Computed values

r2SCAN+rVV10 run on α-cristobalite SiO2(101) with 4.9 single silanols per nm², reaction O-Hf(C5H5)(NMe2)2* + H2 → O-HfH(C5H5)(NMe2)* + HNMe2 (co-reactant's ligand exchange; following O-H* + HfCp(NMe2)3 → O-Hf(C5H5)(NMe2)2* + HNMe2; the grafted Hf is bonded to one O of the surface), 1.63 nm² cell (remark: other bonds change too) finished: zero-point correction to ΔE_rxn, from the separated reactants to the separated products = 0.18 eV
r2SCAN+rVV10 run on clean W(110), etch step ClF3(g) → Cl (on 3 W) + F (on 1 W) + 2 F (each on 2 W) (ClF3 breaking its Cl-F bond), 1.13 nm² surface cell finished: ΔE_ZPE for the reaction, from isolated reactants to product = 0.00 eV
r2SCAN+rVV10 run on adsorbate-free TiN(100), etch step *NH2 + *NH → *N + NH3(g) (NH3 forming from NH2 and a neighbouring NH; once the site has reacted with 3 HCl), 1.16 nm² surface cell (remark: the initial surface has a lower form; the initial surface may have a lower form) finished: zero-point correction to the reaction energy to the separated products = -0.07 eV
r2SCAN+rVV10 run on Si₂N₂O in non-crystalline form, reaction Si-O + H2 → Si-H + H-O of one molecule with one Si-O bond, for one representative 1.65 Å Si–O bond, attacked Si coordinated by 1 O and 3 N, leaving O by 2 Si, Si–O–Si angle 115° (remark: a learned potential made the glass; other bonds change too) finished: ZPE-corrected minus uncorrected reaction energy (both measured from the free gas and the empty glass) = 0.25 eV
r2SCAN+rVV10 run on aminated monoclinic HfO₂(001) with bridging NH₂ at 3.8 per nm² and bridging OH at 3.8 per nm², etch step HBr(g) → Br (on 1 Hf) + H (on 1 O) (HBr splitting its H-Br bond, starting over Hf and O), 1.06 nm² surface cell (remark: the surface is metastable, as it has a lower form) finished: ΔE_ZPE for the reaction, from isolated reactants to product = 0.16 eV
r2SCAN+rVV10 run on (2×1) Si(100) with F on every dimer atom, one each, etch step (*Si)2(*SiF)GeF + F(g) → (*Si)2GeF2 + *SiF• (F• breaking the Ge-Si dimer bond, from the Ge side; Ge in place of the reacting Si atom), 1.18 nm² surface cell finished: ΔE_ZPE for the reaction, from isolated reactants to product = 0.04 eV
r2SCAN+rVV10 run on (2×1) Ge(100) with one hydrogen atom chemisorbed on each atom of the surface dimers, etch step (*Ge)GeH3 + H(g) → *Ge• + GeH4(g) (H• breaking the last Ge-Ge back bond; once the site has reacted with 2 H2), 1.28 nm² surface cell (remark: may include the relief of strain in an etched pit) finished: change in zero-point energy from isolated reactants to isolated products = 0.16 eV
r2SCAN+rVV10 run on GaN(0001) with adsorbed H, reaction GaCH3(g) + H* → GaH(CH3)* (insertion in a surface bond) at a surface Ga atom, 0.75 ML H coverage, 1.05 nm² surface cell (remark: other bonds change too) finished: change in zero-point energy from the separated reactants to the product = 0.10 eV
r2SCAN+rVV10 run on otherwise H-passivated Si(001)-2×1 surface, reaction SiH2(g) → SiH2* (addition to dangling bonds; the Si atom bridges the two sites) at the two atoms of one dimer (bare Ge and bare Ge), 2.36 nm² surface cell (remark: a structure isn't fully relaxed; other bonds change too; the product isn't quite the equation's) finished: change in zero-point energy from the separated reactants to the product = 0.11 eV
r2SCAN+rVV10 run on clean (0001) facet of β-Si₃N₄, etch step HF(g) → F (on 1 Si) + H (on 1 N) (HF splitting its H-F bond, starting over Si and N), 1.50 nm² surface cell (remark: the surface is metastable, as it has a lower form) finished: ΔE_ZPE for the reaction, from isolated reactants to product = 0.14 eV
r2SCAN+rVV10 run on H-passivated AlN(0001), except at the reaction site, reaction Al(CH3)3(g) + NH2* → NH(Al(CH3)2)* + CH4(g) (exchange with a surface group; the two bonds swap partners) at a surface Al atom, three out of four top-layer atoms carry H, as does an Al next to the site, 1.00 nm² simulation cell (remark: the surface rearranged as it relaxed) finished: zero-point correction to ΔE_rxn, from the separated reactants to the separated products = 0.01 eV
r2SCAN+rVV10 run on otherwise H-covered 4H-SiC(0001), reaction H(g) + NH2* → NH* + H2(g) (abstraction by a radical) at a surface Si atom, a neighbouring Si bears H, 0.98 nm² cell finished: zero-point correction to ΔE_rxn, from the separated reactants to the separated products = -0.10 eV